Simulation summary

With GGA-PBEsol, we obtain for Hf2SnSe6 (No. 71) a calculated band gap Eg of 0.00 eV.